DFT results

| compound | space group | case | experimental value | method | result |
|---|---|---|---|---|---|
| orthorhombic KSnCl3 (potassium trichlorostannate) | Pna2_1 | - | - | r²SCAN+rVV10 | atomic volume 30.7 Å³ per atom |
| RbAg2NbS4 | I222 | - | - | r²SCAN+rVV10 | shear modulus 8 GPa; E 23 GPa |
| orthorhombic SiC (silicon carbide) | Pbca | - | SiC (phase not stated): bulk modulus 221 GPa | DFT-r2SCAN | bulk modulus K 218 GPa |
| trigonal Co4 Cu3 Ir1 Ni4 | P-3m1 | - | - | DFT-r2SCAN | bulk modulus K 213 GPa |
| monoclinic Br3 Sc1 Y1 | C2/m | (20-1) slab, against: TiO2 | - | r²SCAN+rVV10 | semi-local DFT ionization potential (IP) 4.18 eV; depth of the conduction band minimum below the vacuum level in semilocal DFT 3.44 eV |
| Na3AlTe3 | Cmce | - | - | r²SCAN+rVV10 | net spin moment 0.00 μB/atom |
| orthorhombic Cu2 O3 Si1 | Amm2 | - | - | DFT-r2SCAN | net spin moment 0.00 μB/atom |
| AlNb4N5 | P63/mmc | (10-10) surface | - | DFT-r2SCAN | surface energy 2.59 J/m2 |
| ScRu3Be2Al6 | P6/mmm | - | - | DFT-r2SCAN | atomic volume 13.9 Å³ per atom |
| monoclinic Cs5 Pt1 Rb1 Te2 | Pm | (11-2) slab | - | r²SCAN+rVV10 | surface energy 0.30 J/m2 |
| tetragonal Al2 Mg1 N4 Sn1 | I-4 | - | - | DFT-r2SCAN | bulk modulus K 172 GPa |
| Ni6Cr2O9 | P-31m | - | - | DFT-HSE06 | atomic volume 9.5 Å³ per atom |